Simulation summary

BaAg2SiTe4 (space group I222) by r²SCAN+rVV10 -> formation energy -0.61 eV/atom